Simulation summary

Hf3TiS2Se6 (C2), 2D form, 1L; HSE06+D3; cleavage energy: 0.25 J/m2
CaMgP (I4/mmm), (100) slab, d_slab = 6.1 Å; DFT-HSE06; work function: 3.33 eV
Ta5Ru3 (P4/mmm), (110) slab, d_slab = 11.2 Å; DFT-r2SCAN; calculated band gap: 0.00 eV
neptunium (Pnma), (001) slab, d_slab = 5.9 Å; PET-OMat-S (machine-learned potential); surface energy: 1.99 J/m2
Pd5AuIn6 (P2/m); DFT-HSE06; density of states within about 0.4 eV of the Fermi level: 0.263 states/eV per atom
ZrSnS4 (P1), Ta substituting for Sn (site 1 of 2), 1 in 4; rVV10; substitution energy: -2.39 eV
RhCoCu2Al6 (P3m1), Fe substituting for Al (next to 6 Al, 1 Co, 1 Cu and 3 Rh), 1 in 18; DFT-HSE06; density of states within about 0.4 eV of the Fermi level: 0.236 states/eV per atom; spin polarisation near the Fermi level: -21.16 %; net spin moment of the cell: 8.027 μB; largest spin moment on one atom: 3.536 μB
CuAg2Ni3O6 (C2/m); DFT-r2SCAN; density of states within about 0.4 eV of the Fermi level: 0.335 states/eV per atom; spin polarisation near the Fermi level: 96.47 %; largest spin moment on one atom: 1.005 μB; energy of mixing from CuNiO2 and AgNiO2 in the R-3m structure: 6.389 meV/atom
TaTi2O6 (P42/mnm), (001) slab, d_slab = 4.5 Å; BLYP (remark: doubtful: it includes the strain energy of another functional's geometry); surface energy: 1.35 J/m2
MgY4Zn2Al (R-3m); PET-OMat-S (machine-learned potential); volume: 24.2 Å³/atom
Mg5Ni (P-62m); SCAN; density of states within about 0.4 eV of the Fermi level: 0.421 states/eV per atom
HfTiZnGa (I-4m2); DFT-r2SCAN; formation energy: -0.36 eV/atom
Y4Ir7Ge6 (Im-3m), neutral Y_Ir (4-fold site), 34-atom supercell, referenced to the pure elements; DFT-r2SCAN; formation energy: 2.35 eV
La2PtCu3Al4 (C222), Hg_Al (site 2 of 3), 1 of 12 replaced; DFT-PBEsol; density of states within about 0.4 eV of the Fermi level: 0.640 states/eV per atom
WFeCo2 (P4/mmm), Mo_W, 1 of 8 replaced; SCAN (remark: doubtful: it includes the strain energy of another functional's geometry); substitution energy: 0.19 eV
ramsdellite TiO2 (Pnma), Mn substituting for Ti, 1 in 16; r²SCAN+rVV10; net spin moment of the cell: 3 μB; largest spin moment on one atom: 2.620 μB
Ta2MoCo9 (P4/mmm), Cu substituting for Co (site 3 of 4), 1 in 36; DFT-r2SCAN; substitution energy: 0.41 eV
LaY2RhPd2Sn3 (Amm2), (010) slab, d_slab = 6.5 Å; DFT-HSE06; density of states within about 0.2 eV of the Fermi level: 0.321 states/eV per atom
rutile VO2 (P42/mnm), Rh substituting for V, 1 in 8; HISS; net spin moment of the cell: 6 μB; largest spin moment on one atom: 1.161 μB
Zr6C5 (C2/m), N_C (site 1 of 3), 1 of 15 replaced; DFT-HSE06 (remark: doubtful: it includes the strain energy of another functional's geometry); substitution energy: -1.91 eV
Mg3Zn8Al (Cm), neutral Al-on-Zn antisite (site 2 of 4), 36-atom cell, from the pure elements; r²SCAN+D3(BJ); formation energy: 0.32 eV
BeZnTe2 (I-42d), (110) surface, 10.3 Å film; WC (remark: doubtful: it includes the strain energy of another functional's geometry); surface energy: 0.49 J/m2
MoNi2Zn (P4/mmm), (110) surface, 9.3 Å film; DFT-PBEsol; work function: 4.61 eV
Mg3HfIn4 (C2/m), Cd substituting for Mg (next to 4 Hf and 8 In), 1 in 12; DFT-r2SCAN; density of states within about 0.4 eV of the Fermi level: 0.434 states/eV per atom